Computed values

Crystal  Space group  Functional  Result
Sr₃ZnO₄  I-42m, tetragonal  GGA-PBEsol  mean electron mass 0.38 electron masses
Zr₂MoB₆  P6/mmm, hexagonal  HSE06 hybrid DFT  calculated band gap 0.0 eV